Computed values

With DFT-PBEsol, we obtain for the (001) surface of TiIrSi2 (space group P21/m) (6.0 Å film) an E_surf of 2.20 J/m2.
With DFT-PBE, we obtain for the (110) surface of beta-MoGe2 (space group I4/mmm) (7.1 Å film) an E_surf of 1.63 J/m2.
Calculations on the (10-10) facet of GaN (5.5 Å thick) with DFT-PBEsol yield an E_surf of 1.62 J/m2.
With DFT (r2SCAN), we obtain for the (010) facet of Ag2CuSn (space group P21/m) (9.1 Å thick) (remark: doubtful: it includes the strain energy of another functional's geometry) an E_surf of 0.69 J/m2.
With MACE-MPA-0+D3(BJ) (machine-learned potential), we obtain for the (001) facet of α-cristobalite SiO2 (space group P43212) (8.6 Å thick) an E_surf of 2.10 J/m2. When SiO2 (amorphous) is measured, the mean surface energy is 0.26 J/m² (296 K, total surface energy, anhydrous, heat of solution).
Calculations on the (010) surface of ZrNb3 (space group Cmmm) (12.0 Å film) with ADP (force field) yield an E_surf of 1.27 J/m2.
With DFT-PBEsol, we obtain for the (11-20) surface of CdMgTe2 (space group P3m1) (4.6 Å film) (remark: doubtful: it includes the strain energy of another functional's geometry) an E_surf of 0.26 J/m2.
Calculations on the (001) surface of Au2Ni3Sn2 (space group C2/m) (15.1 Å film) with AM05 (remark: doubtful: it includes the strain energy of another functional's geometry) yield an E_surf of 1.33 J/m2.
Calculations on the (100) facet of LaCu2Sn2 (space group P4/nmm) (4.5 Å thick) with DFT-PBEsol yield an E_surf of 1.03 J/m2.
Calculations on the (001) surface of scheelite-type CaMoO4 (space group I41/a) (5.7 Å film) with DFT-PBEsol yield an E_surf of 0.44 J/m2.
Calculations on the (010) facet of ScNbSi2 (space group Pmc21) (5.2 Å thick) with DFT-PBE yield an E_surf of 1.92 J/m2.
Calculations on the (010) facet of Pd2Pt4Ge3 (space group Amm2) (5.8 Å thick) with AM05 (remark: doubtful: it includes the strain energy of another functional's geometry) yield an E_surf of 1.68 J/m2.